tetragonal ordered Hf₀.₅Zr₀.₅C in #123 by r²SCAN -> volume 12.8 Å^3/atom
Sc4InAl2GaN8 in P2/m, -1% uniaxial strain along [010] by PET-MAD-S 1.6+D3(BJ) (machine-learned potential) -> volume 10.4 Å^3/atom
monoclinic GeO₆Si₂ in #5, +2% strain applied along the [100] axis by rigid-ion Morse (force field) -> volume 13.9 Å^3/atom
tetragonal GeIr₂Si₂ in #139, under biaxial strain of +2.25% in the (001) plane by LDA -> volume 16.1 Å^3/atom